## reduced-density amorphous InGaZnO4 (ρ = 5.53 g cm⁻³), O atom (bonded to 1 In, 1 Ga and 2 Zn; to 1 In, 1 Ga and 1 Zn without the defect; 3.92 Å from the defect) at an O vacancy (charge 0; the missing O was bonded to 3 In and 1 Ga; nearest metals In at 2.2 Å, Ga at 2.2 Å, In at 2.4 Å, In at 2.8 Å and In at 3.0 Å)
DFT-r2SCAN results
remark: such values missed their lab check; a learned potential made the glass
C_Q(¹⁷O): 4.91 MHz
ηQ: 0.43